{"formula": "ceria (CeO2)", "sg": "Fm-3m", "case": "interstitial As", "xc": "DD-RSH-CAM", "remark": "a lower state may be missing; this method missed its lab check", "q_max (stable charge states) [e]": 5, "lowest thermodynamically stable charge state [e]": -1}
{"formula": "amorphous In-Ga-Zn-O (In:Ga:Zn = 2:2:1)", "case": "O atom (bonded to 2 In, 1 Ga and 1 Zn; 2.66 Å from the defect) at interstitial H (charge -1; as H on metal; nearest metals In at 1.7 Å, Ga at 2.5 Å, Ga at 2.6 Å, Ga at 3.3 Å and Ga at 3.3 Å)", "xc": "DFT (r2SCAN)", "remark": "not checked against measurements; a learned potential made the glass; the structure isn't a minimum in HSE06; usually not the lowest form at this charge; without the cell's charged background, about 0.2 eV higher per unit of positive charge; with the core hole its sign may differ", "initial-state contribution to the O 1s binding energy shift from the average over O atoms in the defect-free film [eV]": 0.06, "O 1s BE shift (initial state only, same atom, defective minus pristine) [eV]": -0.55}
{"formula": "transition state of the first step in aqueous-phase Si-Sn cleavage of the SiGeSn model compound SiH3-SnH3 by F⁻", "case": "3 further explicit waters, etchant at 1 mol/L, associative path; at this point: Si-F forms", "xc": "ωB97M-V/SMD//B3LYP-D4", "bond order (Wiberg) of the Si–Sn linkage to the departing fragment": 0.91, "intrinsic atomic orbital (IAO) charge on the Si center [e]": 0.47, "leaving-tin IAO charge [e]": 0.41, "Wiberg bond index of the forming Si–F bond": 0.13}
{"formula": "the reaction HCOOH* → HCO* + OH* on Ru(0001) precovered with 1.3 PhEt per nm²", "case": "1.59 nm² cell, PhEt: ethylbenzene", "xc": "rev-vdW-DF2", "remark": "this method missed its lab check on clean surfaces' barriers; any barrier to entering the layer is left out", "ETS relative to the gas-phase reactant [eV]": -0.55}
{"formula": "reaction CH3* → CH2* + H* on Al-terminated θ-CuAl2(001) precovered with 8.2 CH3 per nm²", "case": "1.46 nm² cell", "xc": "optB88-vdW//rev-vdW-DF2", "remark": "the same calculation in rev-vdW-DF2 missed its lab check on clean surfaces' barriers; the surface itself rearranges; the layer rearranges into a higher form than its reference, and a lower one may exist", "energy barrier for the surface reaction from the adsorbed initial state [eV]": 1.74, "Ea,rev (from separately adsorbed products) [eV]": 1.73, "change in apparent activation energy relative to the clean surface, both measured from the gas phase [eV]": 1.23}
{"formula": "gas-phase reaction MoOF4 + cyclo[OSiH2OSiH2OSiH2] → MoO(OSiH2OSiH2OSiH2F)F3", "case": "second reactant: a molecular model of a siloxane ring of three Si; surface modeled: silica", "xc": "ωB97M-V//ωB97X-D3(BJ) (ωB97X-V for some structures)", "remark": "not checked against measurements", "activation enthalpy at 298 K relative to the separated reactants on the singlet surface [kJ/mol]": 17.4}
{"formula": "Te(SH)⁻ + Cl dissociation channel of electron attachment to an isolated TeCl(SH) molecule", "xc": "PBE0-D3(BJ)//ωB97X-D3(BJ)", "remark": "not checked against measurements", "thermochemical threshold Eth(0 K) [eV]": 0.66}
{"formula": "zinc-blende SiC", "case": "N atom occupying a C lattice site, charge +1, no free-carrier scattering, 1e20 defects/cm³", "xc": "PBEsol (partly with r2SCAN force constants) + T-matrix and Boltzmann transport", "remark": "the same calculation in r2SCAN missed its lab check on dopants that give free carriers; the defect's scattering is probably a little low; the change in the bonds probably reaches beyond the atoms calculated", "lattice thermal conductivity at room temperature with defect scattering from force-constant changes only [W/mK]": 465}